Simulation summary

Compound	System	Functional	Remark	Average cation–anion–cation bond angle between linked octahedra [deg]	Greatest deviation of any interaxial angle from 90° [deg]
perovskite (CaTiO3)_8 containing 1 substitutional Cd at Ca positions	σ = 0, SG Pm, apc ≤ bpc ≤ cpc	LDA	not checked against measurements; the perovskite cell's tilts and polarity may come from its cation order	152.2	1.2